Computed values

## ZrGe$_{2}$O$_{6}$ (P-31m, no. 162), strained +6.75% in shear between [11-20] and [0001]
HSE06+BSE results
binding energy E$_{bind}$ of the lowest momentum-direct exciton: 0.543 eV
lowest dipole-allowed exciton energy: 4.793 eV
589 nm refractive index with excitonic contributions included: 2.144

## AuC$_{2}$N$_{3}$ (Cmcm, no. 63), under biaxial strain of +2.4% in the (001) plane, other dimensions fixed
GW (G0W0@PBE) results
computed smallest direct gap: 4.317 eV

## hexagonal LiO (P63/mmc)
r2SCAN meta-GGA results
lowest zone-centre optic mode frequency (negative when imaginary): 135.6 cm-1
relative permittivity ε$_{r}$ (electronic contribution, averaged over directions): 2.878
directionally averaged long-wavelength refractive index: 1.696
double refraction (n$_{e}$ − n$_{o}$): 0.303

## InClBr$_{2}$ (P1, no. 1)
r2SCAN+D3(BJ) results
V/N: 30.0 Å³/atom

## TaW$_{3}$ (Pmm2, no. 25)
r2SCAN+rVV10+SOC results
formation energy: 0.10 eV atom⁻¹

## Ru$_{2}$YLaGe$_{2}$Si$_{4}$ (Amm2, no. 38)
r2SCAN meta-GGA results
V/N: 18.1 Å³/atom

## Cu$_{2}$SbTe (Amm2, no. 38)
MACE-MPA-0 (machine-learned potential) results
V/N: 21.7 Å³/atom

## ZrTl$_{2}$F$_{6}$ (P-3m1, no. 164), at 7.5 gigapascals
DFT (PBEsol) results
V/N: 14.6 Å³/atom